Crystal & Symmetry & System & Theory & Theoretical band gap Eg [eV] \\
\hline
CoSiZr & Pnma & (100) surface plane, 9.6 Å thin film & vdW-DF-cx & 0.0 \\
GaB4As5 & Imm2 & (100) surface, 5.2 Å film & HISS & 0.6 \\